SnPS3 [R-3, No. 148], sheet, layer number N = 1
functional: rev-vdW-DF2
directionally averaged hole effective mass (harmonic mean): 0.474 m_e

NbIrGe (niobium iridium germanide) [Pnma, No. 62], (010)-oriented surface, 3.9 Å thick film
functional: revPBE
average DOS within approximately ±0.2 eV of the Fermi level: 0.903 states/eV per atom

LaSbTe [P4/nmm, No. 129], Bi at the Sb position, substituted fraction x = 1/8
functional: PBE
substitutional energy: 0.18 eV

Zn4ZrP2As2 [P4/mmm]
functional: PBE
average DOS within approximately ±0.4 eV of the Fermi level: 0.171 states/eV per atom

(100)-oriented ordered CrP0.5As0.5 surface [Pmn2_1, No. 31], 4.7 Å thick film
functional: PET-OMat-S (machine-learned potential)
γ_surf: 1.64 J/m²

Pt-Ni compound PtNi3 [P4/mmm, No. 123], (110)-oriented surface, 7.4 Å thick film
functional: PBEsol
work function φ: 5.24 eV

BiSbTe3, sheet
functional: PBE
ionization energy: 5.20 eV

Na2HgO2 (sodium mercury oxide), (110) film, around 7 Å in thickness
functional: HSE06
ionization energy: 5.84 eV

Ga6AsP2Sb3 [P31m], (10-10) surface, 12.5 Å film
functional: r²SCAN
remark: doubtful: it includes the strain energy of another functional's geometry
γ_surf: 0.44 J/m²

AlInO3 (aluminum indium oxide) [R3c, No. 161]
functional: GLLB-SC
calculated E_g: 4.62 eV

KAgSiO3 [C2/c], (001) surface, 5.0 Å film
functional: PBEsol
ionization energy: 4.41 eV

hexagonal InGaO3 [P63/mmc], (10-10) surface, 11.5 Å film
functional: HSE06
calculated minimum direct band gap: 2.641 eV
measured: bulk InGaO3 (β-Ga2O3 type, C2/m): band gap = 3.3 eV (approximate)

PtSSe [P3m1, No. 156], Bi at the Pt position (next to 6 Se), substituted fraction x = 1/8
functional: SevenNet-l3i5+D3(BJ) (machine-learned potential)
substitutional energy: 0.65 eV

Ba2OS [R-3m, No. 166]
functional: WC
calculated E_g: 1.93 eV

WMoN (tungsten molybdenum nitride) [Imma, No. 74]
functional: MACE-MPA-0 (machine-learned potential)
volume: 12.2 A^3/atom

Hg4ZnCdTe6 [C2]
functional: PBE
remark: doubtful
directionally averaged hole effective mass (harmonic mean): 0.499 m_e

ordered Ta0.5Nb0.5P [Cm, No. 8]
functional: PBEsol
calculated HOMO-LUMO gap: 0.000 eV

(11-20)-oriented ordered In0.5Ga0.5N surface [P3m1, No. 156], 6.7 Å thick film
functional: HSE06@PBE
CBM depth below vacuum: 4.39 eV

PtAl7 [Fmmm]
functional: PBEsol
lattice parameter a: 5.634 Å
unit cell dimension b: 5.622 Å
c-axis length: 15.62 Å
crystallographic density D_x: 5.155 g/cc
mean nearest-neighbor separation: 2.754 Å
mean separation ⟨d⟩ between platinum and its 12 closest neighbors: 2.766 Å

nickel monosilicide [Pmmn, No. 59]
functional: PBE
average DOS within approximately ±0.2 eV of the Fermi level: 0.271 states/eV per atom
mean Fermi velocity ⟨v_F⟩: 5.852 10⁵ m/s

WSeS [C2/m], sheet, 1 layer
functional: PBE
CBM depth below vacuum: 3.64 eV

Li-Ag compound LiAg3 [P6_3/mmc, No. 194]
functional: TPSS
average DOS within approximately ±0.4 eV of the Fermi level: 0.298 states/eV per atom

vacancy-ordered double perovskite rubidium hexachlorostannate(IV) [Fm-3m, No. 225]
functional: PBEsol
lattice parameter a: 10.09 Å
measured: a = 10.12 Å (K2PtCl6 type (J11))

GeO2 [I41/amd], (001) surface, 13.7 Å film
functional: r²SCAN
ionization energy: 6.90 eV

(10-10)-oriented Sn3SSe2 surface [P-3m1, No. 164], 10.8 Å thick film
functional: PBE
remark: doubtful: it includes the strain energy of another functional's geometry
γ_surf: 0.23 J/m²

4H-SnS2 [P63mc], sheet, 2 layers
functional: MACE-MPA-0+D3(BJ) (machine-learned potential)
energy of cleavage: 0.37 J/m²

CuPt-ordered GaAs0.5Sb0.5 [R3m, No. 160], neutral Sb on the As site, 28-site supercell
functional: PBE
remark: doubtful
average DOS within approximately ±0.4 eV of the Fermi level: 0.030 states/eV per atom

(001)-oriented orthorhombic platinum monosilicide surface [Pnma, No. 62], 6.0 Å thick film
functional: r²SCAN
average DOS within approximately ±0.2 eV of the Fermi level: 0.500 states/eV per atom

In2GaAlO6 (indium gallium aluminum oxide) [P-6m2, No. 187], neutral vacant In site, 30-site supercell
functional: PBEsol
total spin magnetic moment of the cell: 3 μ_B
maximum spin magnetic moment on a single atom: 0.299 μ_B

ordered Ga0.5Al0.5N, (11-20) film, roughly 8 Å in thickness, outermost Ga sites occupied by In
functional: PBE
CBM depth below vacuum: 3.92 eV

TiIrO4 (titanium iridium oxide) [Cmmm, No. 65], (010)-oriented surface, 9.7 Å thick film
functional: PBEsol
work function φ: 5.73 eV

TiPt3Si4 (titanium platinum silicide) [Pm, No. 6], Ge at the Si position (site 2 of 4), substituted fraction x = 1/16
functional: r2SCAN+SOC
average DOS within approximately ±0.4 eV of the Fermi level: 0.444 states/eV per atom